Simulation summary

We ran r²SCAN-D4//ωB97X-D3(BJ) on the gas-phase dissociative ionization e⁻ + BH2(NHtBu) → BH(NHtBu) + H⁺ + 2 e⁻ (remark: not checked against measurements) and found that its thermochemical threshold at 0 K is 17.85 eV.

We ran r²SCAN+rVV10//rev-vdW-DF2 on the surface dissociation step CHNH* + * → CNH* + H* on Co/Si-terminated CoSi(100) (remark: not checked against measurements; the slab's lower magnetic state isn't used) and found that its reaction energy with each species adsorbed separately is 0.29 eV.

When a substitutional P impurity at the Ga site in zinc-blende GaAs (space group F-43m, no. 216) (in the q = +2 charge state) is calculated with DFT (r2SCAN), the avg. Bader charge (4 As sites, 2.4 Å from defect center) is -0.37 e and the avg. Bader charge (12 Ga sites, 4.0 Å from defect center) is 0.66 e.

When gaseous (COF)2 (name: oxalyl fluoride) is calculated with B2GP-PLYP-D3(BJ)//ωB97X-D3(BJ) (remark: not checked against measurements), the electron affinity (vertical) is 0.75 eV and the first VDE of the corresponding monoanion is 1.99 eV.

We ran ωB97M-V//ωB97X-D3(BJ) on the gas-phase dissociative ionization e⁻ + FeCpCl(CO)2 → FeCp(CO)2 + Cl⁺ + 2 e⁻ (remark: not checked against measurements) and found that its thermochemical threshold at 0 K is 16.06 eV.

When V_As in zinc-blende AlAs (space group F-43m, no. 216) (in the q = +1 charge state) is calculated with PBEsol (partly with r²SCAN force constants) + T-matrix (remark: not checked against measurements; the defect's scattering is probably a little low; a weak resonance can come from the cell's size; a lower structure may have been missed; this charge state may not be the stable one; rough, as an atom is too loosely held to be harmonic), the frequency of resonant phonon scattering is 1.0 THz.

When the reaction WOCl3* → WOCl2* + Cl* on Si-terminated tetragonal WSi2(112) is calculated with RPBE//rev-vdW-DF2 (remark: the surface itself rearranges), the E<sub>a</sub> from the adsorbed reactant is 0.05 eV.

We ran transition-state theory on HSE06-D3(BJ)//r²SCAN+rVV10 on the reaction SiH2Cl2(g) → SiHCl2* + H* (dissociative adsorption; SiHCl2 goes to the Si atom and H to the Ga atom) at the two atoms of one dimer (bare Si and bare Ga) on clean Si(001)-2×1 (2.36 nm² cell) (remark: r2SCAN+rVV10 missed its lab check on barriers) and found that its log10 of the gas-surface reaction rate in s⁻¹ per free site at a reactant gas pressure of 1 Torr and 400 °C is 0.1, its log10 of the gas-surface reaction rate in s⁻¹ per free site at a reactant gas pressure of 1 Torr and 600 °C is 0.4, its log10 of the gas-surface reaction rate in s⁻¹ per free site at a reactant gas pressure of 1 Torr and 800 °C is 0.6, its log10 of the gas-surface reaction rate in s⁻¹ per free site at a reactant gas pressure of 1 Torr and 1000 °C is 0.8, its log10 of the rate constant in s⁻¹ from the adsorbed state at 400 °C is 6.3 and its log10 of the rate constant in s⁻¹ from the adsorbed state at 600 °C is 7.5.

We ran ωB97M(2)//PBE0-D3(BJ) on the gas-phase reaction TiCp2Me2 + NH3 → TiCp2Me(NH2) + CH4 (remark: not checked against measurements) and found that its reaction enthalpy change, ΔH<sub>rxn</sub> (298 K) is -103.0 kJ mol⁻¹.

When a substitutional P impurity at the Ge site paired with an interstitial H atom in zinc-blende Si<sub>0.5</sub>Ge<sub>0.5</sub> (an ordered alloy, charge 0, C3v symmetry, local vibrational mode: the 2nd highest of 4, a bend or wag of H across its bond to Si, 2-fold degenerate) is calculated with DFT (r2SCAN), the fraction of the mode's kinetic energy localized on the defect's H atom is 0.99.

When the reaction Rh(Me-amd)(CO)2* → Rh(CO)2* + Me-amd* on Rh(111) (Me-amd: N,N'-dimethylacetamidinate) is calculated with harmonic transition-state theory on optB88-vdW//rev-vdW-DF2 (remark: the same calculation in rev-vdW-DF2 missed its lab check on barriers), the base-10 logarithm of the forward reaction rate constant in s⁻¹ at 200 °C is 9.8, the base-10 logarithm of the forward reaction rate constant in s⁻¹ at 300 °C is 10.2, the base-10 logarithm of the forward reaction rate constant in s⁻¹ at 400 °C is 10.6, the lg(k<sub>rev</sub>/s⁻¹) at 300 °C, site-normalised, unit coverages is 9.3 and the log10 of the reactive sticking coefficient at 300 °C is 0.0.

When the neutral complex [Ca(HO<sub>2</sub>)(OH)(H<sub>2</sub>O)<sub>5</sub>] in water (pentagonal bipyramidal, singlet, ligand bound by 1 OH, protonated at coordinated O; ligand, in any protonation state: peroxide) is calculated with B3LYP-D4/C-PCM with 12 explicit outer waters, the mean bond length from Ca to the ligand's OH is 2.474 Å, the average Ca–O(hydroxide) bond length is 2.314 Å, the average calcium–water bond length is 2.476 Å, the number of H-bonds donated to outer-shell waters is 9 and the number of hydrogen bonds accepted from outer-sphere water molecules is 5.

We ran HSE06 on r²SCAN+rVV10 geometries on a free-standing (010) film of 6 cation layers cut from monoclinic (P21/c) ZrO2 (with 1 H2O taken up on each face per 27 Å² cell) (remark: not checked against measurements; sensitive to the arrangement of H) and found that its magnitude of the vacuum-level offset between the two faces is 0.28 eV and its change in ionization potential relative to the bare film (from the bulk VBM, averaged over both surfaces) is -1.13 eV.

We ran DFT (r2SCAN) on interstitial H in amorphous In-Ga-Zn-O with an In:Ga:Zn atomic ratio of 5:1:6 (average over sites) (remark: a learned potential made the glass; not checked against measurements; the RPA puts such levels lower in energy; some of its traps are shallow in r2SCAN, and may ionise in a larger cell) and found that its trap depth E<sub>c</sub> − E<sub>t</sub> (+1/-1) is -0.97 eV and its (+1/-1) charge transition level below the conduction band minimum, after any downhill hop in each charge state is -0.96 eV.

We ran optB88-vdW//rev-vdW-DF2 on CN adlayer on Al-terminated RuAl(100) (in-plane cell area 1.07 nm²) (remark: not checked against measurements; the surface itself rearranges; at best metastable in rev-vdW-DF2; may be far too high, as forms that rebuild the surface were set aside) and found that its ΔE<sub>f</sub> per adsorbate at θ = 11.2 nm⁻² (ref. CH<sub>4</sub>(g), NH<sub>3</sub>(g), H<sub>2</sub>(g)) is 2.53 eV.

We ran RPBE//rev-vdW-DF2 on the loss of one H atom from adsorbed N<sub>2</sub>H<sub>4</sub> to the Mo(110) surface, leaving NH<sub>2</sub>NH* and H*, at a bromine precoverage of 6.2 atoms per nm² (in-plane cell area 1.12 nm²) and found that its E<sub>a</sub> from the adsorbed reactant is 0.82 eV, its reverse activation energy relative to the separately adsorbed products is 1.70 eV and its transition-state energy relative to that on the clean surface, both referenced to the gas phase is 0.53 eV.

We ran B2GP-PLYP-D3(BJ)//ωB97X-D3(BJ) on gaseous Rh(C5Me5)(CO) (name: carbonyl(pentamethylcyclopentadienyl)rhodium) (remark: a ground state's spin is unsure) and found that its ΔE(singlet → triplet) excluding zero-point energy is 0.30 eV.

We ran hybrid DFT (HSE06) on N on As's site in cubic BAs (space group F-43m) (remark: a charge may not be stable) and found that its upper limit of the stable charge-state range is 0.00 e and its minimum stable charge state is -1 e.

We ran DFT (r2SCAN) on H_i near the SiO<sub>2</sub>/Si<sub>0.75</sub>Ge<sub>0.25</sub>(001) interface, Si<sub>0.75</sub>Ge<sub>0.25</sub> strained to Si (6.8 Å inside Si<sub>0.75</sub>Ge<sub>0.25</sub> from interface 2, neighbours 1 Ge + 1 Si (charge +1) and 1 Si (charge -1)) (remark: one site in one model; shallow levels aren't counted; its depth differs with its charge) and found that its stable charge state at the VBM of Si<sub>0.75</sub>Ge<sub>0.25</sub> is 1 e and its stable charge state at the CBM of Si<sub>0.75</sub>Ge<sub>0.25</sub> is -1 e.

We ran a collision-limit estimate on PBE0-D3(BJ) on the gas-phase reaction Si(NH2)(OMe)3 → Si(OMe)3 + NH2 (remark: not checked against measurements) and found that its log10 of the upper-bound first-order rate constant (s⁻¹) in the high-pressure limit at 200 °C is -32.7, its log10 of the upper-bound first-order rate constant (s⁻¹) in the high-pressure limit at 300 °C is -23.9 and its log10 of the upper-bound first-order rate constant (s⁻¹) in the high-pressure limit at 400 °C is -17.6.

When BCl<sub>3</sub>(ads) on bare α-phase Al<sub>2</sub>O<sub>3</sub>(0001) (coverage 0.73 per nm², reacted: split into BCl2 (on Al and O) and Cl (on Al), 1 B-Cl bond opened) is calculated with ωB97M-V//r²SCAN+rVV10 (remark: not checked against measurements; other products may be lower), the reactive chemisorption energy, gas-phase reference (negative = exothermic) is -2.93 eV.

We ran r²SCAN with HSE06 band edges + a polaron self-interaction correction on Gd on Hf's site in monoclinic HfO2 (space group P21/c) (remark: a charge may not be stable; such peaks were too low in GaN; this method missed its lab check on levels) and found that its E<sub>em</sub> (radiative e⁻ capture, initial charge 0) is 3.93 eV.

When the N dopant at the O site of amorphous In-Zn-O with cation ratio In:Zn = 5:1 (on a threefold O site with In neighbors at 2.04, 2.11 and 2.15 Å in the pristine host, Fermi energy at the conduction band edge, with respect to ½N<sub>2</sub> and ½O<sub>2</sub>) is calculated with DFT (r2SCAN) (remark: a learned potential made the glass; not checked against measurements, and a related check on crystals missed; one site in one model; the holes would rather be in the valence band), the defect formation energy E^f[X^q] for q = +1 is 5.37 eV.

We ran collision theory for hard spheres 5 Å across on the gas-phase abstraction reaction of RuF5 with SiH3 to give RuF4 and SiH3F (remark: not checked against measurements; no saddle was found, and the real rate may be far lower) and found that its common logarithm of an upper bound on the second-order rate coefficient in cm³ molecule⁻¹ s⁻¹ at 100 °C in the infinite-pressure limit is -9.4, its common logarithm of an upper bound on the second-order rate coefficient in cm³ molecule⁻¹ s⁻¹ at 200 °C in the infinite-pressure limit is -9.3, its common logarithm of an upper bound on the second-order rate coefficient in cm³ molecule⁻¹ s⁻¹ at 300 °C in the infinite-pressure limit is -9.3 and its common logarithm of an upper bound on the second-order rate coefficient in cm³ molecule⁻¹ s⁻¹ at 400 °C in the infinite-pressure limit is -9.2.

We ran r²SCAN-D4/SMD//B3LYP-D4 on the cleavage by aqueous HF of the Zr–N bond in a Zr(OH)<sub>3</sub>-NH<sub>2</sub> cluster modeling the oxidized surface of zirconium nitride (with 3 extra explicit water molecules and 1 M etchant, route where the new group first attaches to the metal) (remark: this method missed its lab check; includes the metal's uptake of water; the metal may hold too few waters) and found that its Gibbs free energy of association of the separated reactants into the reactant complex at 25 °C is -108.1 kJ mol⁻¹, its Gibbs free energy of the first transition state (Zr-F bond formation) relative to the separated reactants at 25 °C is -70.7 kJ mol⁻¹, its ΔG(separated reactants → intermediate) at 25 °C, with the bond still intact and a new ligand other than water on the metal is -139.5 kJ mol⁻¹, its Gibbs energy at 25 °C of the second transition state, where the zirconium–nitrogen bond breaks, referenced to infinitely separated reactants is -94.3 kJ mol⁻¹ and its free energy of the product complex with respect to the isolated reactants at 25 °C is -133.6 kJ mol⁻¹.

When LuIrGe (space group Pnma, no. 62) (r²SCAN geometry, b < a < c setting) is calculated with HSE06 + Boltzmann transport with a constant mean free path (remark: not checked against measurements), the Δρ<sub>⊥</sub>/ρ<sub>0</sub> (orbital, averaged over three axes, Bλ = 100 T·nm) is 1.3 %, the Δρ<sub>⊥</sub>/ρ<sub>0</sub> (orbital, averaged over three axes, Bλ = 1000 T·nm) is 54 %, the three-axis-averaged longitudinal orbital magnetoresistance at Bλ = 100 T·nm is 0.40 % and the three-axis-averaged longitudinal orbital magnetoresistance at Bλ = 1000 T·nm is 9.8 %.

When an O atom (bonded to 2 In and 2 Ga; 3.04 Å from the defect) at an O vacancy holding one H (charge +1; as H on metal; the missing O was bonded to 2 In, 1 Ga and 1 Zn; nearest metals Ga at 2.0 Å, In at 2.3 Å, Zn at 2.3 Å, In at 2.4 Å and Zn at 3.3 Å) in amorphous InGaZnO4 is calculated with DFT (r2SCAN) (remark: not checked against measurements; a learned potential made the glass; without the cell's charged background, about 0.2 eV higher per unit of positive charge; with the core hole its sign may differ), the initial-state contribution to the O 1s binding energy shift from the average over O atoms in the defect-free film is 0.66 eV and the O 1s binding energy shift without final-state effects, relative to the same atom in the absence of the defect is 0.09 eV.

When interstitial O in amorphous In-Ga-Zn oxide (In:Ga:Zn = 1:3:6) (mean over sites, Fermi level at the conduction band minimum, against ½O2) is calculated with HSE06 (relaxed in HSE06) (remark: a learned potential made the glass; not checked against measurements, and a related check on crystals missed), the defect formation energy E^f[X^q] for q = 0 is 0.94 eV, the defect formation energy E^f[X^q] for q = -1 is 0.18 eV and the defect formation energy E^f[X^q] for q = -2 is -1.46 eV.

We ran ωB97M-V//ωB97X-D3(BJ) on gaseous MoH2F2⁺ (doublet, rearranged, cation of: difluorodihydridomolybdenum) and found that its quartet-state electronic energy with respect to the doublet state is 0.19 eV.

We ran scalar-relativistic r²SCAN on an isolated pair of neutral Ca and Y atoms (lowest electronic state found) and found that its E<sub>HOMO</sub> at R = 2 Å is -2.31 eV, its E<sub>HOMO</sub> at R = 2.2 Å is -2.60 eV, its E<sub>HOMO</sub> at R = 2.4 Å is -2.65 eV, its E<sub>HOMO</sub> at R = 2.6 Å is -3.02 eV and its E<sub>HOMO</sub> at R = 2.8 Å is -3.14 eV.

We ran RPBE//r²SCAN+rVV10 on the reaction Hf(NMe2)4 → Hf(NMe2)3* + NMe2* (Hf(NMe2)4 = tetrakis(dimethylamido)hafnium) on bare WC(0001), ending in W (A = 0.88 nm² per cell) (remark: r2SCAN+rVV10 missed its lab check on barriers; crowded by its periodic images) and found that its activation barrier from the adsorbed state is 1.00 eV and its ΔE<sub>TS</sub> (vs. separated reactants) is 0.79 eV.

We ran HSE06-D3(BJ)//r²SCAN+rVV10 on the reaction Zr* + 4 F* + Sn(acac)2(g) → ZrF3(acac)(g) + SnF(acac)(g) at the added Zr atom (originally bonded to 6 F) on β-ZrF<sub>4</sub>(100) bearing one additional ZrF<sub>4</sub> unit (surface area of 1.54 nm² per cell) (remark: r2SCAN+rVV10 missed its lab check on which materials etch) and found that its overall reaction energy per atom removed is 1.17 eV.